Calculated properties

When AgMnO2 (C2/m) is calculated with HSE06 hybrid DFT (remark: not the ground state), the average volume per atom is 12.7 Å^3/atom.
When Rb2YScS4 (P2/m) is calculated with r2SCAN meta-GGA, the hole effective mass (harmonic mean over directions) is 0.564 m_0 and the highest phonon frequency at q = 0 for the cell used in the calculation is 298.2 1/cm.
When AlCu2GaSe4 (I-4) ([110]–[001] shear strain: +3.6%) is calculated with HSE06 hybrid DFT, the avg. NN distance rNN is 2.413 Å, the d_min(Se–first shell) is 2.393 Å and the longest Se bond length in the first coordination shell is 2.448 Å.
When Zr4NiCu (I422) is calculated with r2SCAN meta-GGA, the D_calc is 7.236 g/cm3, the avg. NN distance rNN is 2.719 Å, the cell length a is 6.575 Å, the c lattice constant is 5.172 Å and the ⟨dNN⟩ (Cu site, 10-fold coordination) is 2.746 Å.